Calculated properties

Calculations on monolayer CaI₂ stacked on monolayer InSe with r2SCAN+rVV10 with HSE06 band edges (remark: this method failed a lab check: barrier for holes) yield a valence band offset Ev(InSe) − Ev(CaI₂) of 0.610 eV.
With r2SCAN+rVV10 with HSE06 band edges, we obtain for monolayer MoSTe stacked on monolayer Bi₂Te₃ (remark: unreliable, as it has next to no gap; this method failed a lab check: barrier for holes) a valence band offset Ev(Bi₂Te₃) − Ev(MoSTe) of -0.781 eV.
With r2SCAN+rVV10 with HSE06 band edges, we obtain for monolayer GaSe stacked on monolayer BiI₃ (remark: this method failed a lab check: barrier for holes) a valence band offset Ev(BiI₃) − Ev(GaSe) of -0.468 eV.
Calculations on monolayer AlOCl stacked on monolayer WTe₂ with r2SCAN+rVV10 with HSE06 band edges (remark: this method failed a lab check: barrier for holes) yield a valence band offset Ev(WTe₂) − Ev(AlOCl) of 4.23 eV.
Calculations on WTeS on TeO2 with r2SCAN+rVV10 with HSE06 band edges (remark: this method failed a lab check: barrier for holes) yield a valence band offset Ev(TeO₂) − Ev(WTeS) of -0.605 eV.
With r2SCAN+rVV10 with HSE06 band edges, we obtain for monolayer PbI₂ stacked on monolayer CdI₂ (remark: this method failed a lab check: barrier for holes) a valence band offset Ev(CdI₂) − Ev(PbI₂) of 0.126 eV.
With r2SCAN+rVV10 with HSE06 band edges, we obtain for WTeS on SnSe2 (remark: this method failed a lab check: barrier for holes) a valence band offset Ev(SnSe₂) − Ev(WTeS) of -0.443 eV.
With r2SCAN+rVV10 with HSE06 band edges, we obtain for monolayer MoTeSe stacked on monolayer PdSe₂ (remark: this method failed a lab check: barrier for holes) a valence band offset Ev(PdSe₂) − Ev(MoTeSe) of -0.178 eV.
With r2SCAN+rVV10 with HSE06 band edges, we obtain for Mo0.25W0.75Se2 on WSe2 (remark: this method failed a lab check: barrier for holes) a valence band offset Ev(WSe₂) − Ev(Mo₀.₂₅W₀.₇₅Se₂) of 0.0899 eV.
Calculations on monolayer GaGeTe stacked on monolayer BiOBr with r2SCAN+rVV10 with HSE06 band edges (remark: this method failed a lab check: barrier for holes) yield a valence band offset Ev(BiOBr) − Ev(GaGeTe) of -2.59 eV.
With r2SCAN+rVV10 with HSE06 band edges, we obtain for monolayer W₀.₅Mo₀.₅Te₂ stacked on monolayer HfS₂ (remark: unreliable, as it has next to no gap; this method failed a lab check: barrier for holes) a valence band offset Ev(HfS₂) − Ev(Mo₀.₅W₀.₅Te₂) of -1.85 eV.
Calculations on Mg(OH)2 on MoS2 with r2SCAN+rVV10 with HSE06 band edges (remark: this method failed a lab check: barrier for holes) yield a valence band offset Ev(MoS₂) − Ev(Mg(OH)₂) of -0.546 eV.
With r2SCAN+rVV10 with HSE06 band edges, we obtain for monolayer PtSSe stacked on monolayer W₀.₂₅Mo₀.₇₅Te₂ (remark: this method failed a lab check: barrier for holes) a valence band offset Ev(Mo₀.₇₅W₀.₂₅Te₂) − Ev(PtSSe) of 0.986 eV.
Calculations on monolayer HfS₃ stacked on monolayer phosphorene with r2SCAN+rVV10 with HSE06 band edges (remark: this method failed a lab check: barrier for holes) yield a valence band offset Ev(phosphorene) − Ev(HfS₃) of 1.19 eV.